compound & space group & functional & unit-cell parameter a [Å] \\
\hline
lead titanium niobium oxide (Pb2TiNbO6) & #225 & r2SCAN & 7.997 \\